hybrid DFT (HSE06) predicts that a ruthenium atom occupying an indium lattice site (RuIn) in bixbyite In$_{2}$O$_{3}$ (Ia$\bar{3}$, cubic) (charge +1, spin 1, on the In site with 6 O at a mean 2.18 Å, about Ci symmetry, nucleus: Ru with 6 O at 1.97 to 2.05 Å, part of the defect and with the most spin) (remark: not checked against measurements) has a ¹⁰¹Ru quadrupole coupling constant C$_{Q}$ of 156 MHz and an asymmetry parameter η of 0.14.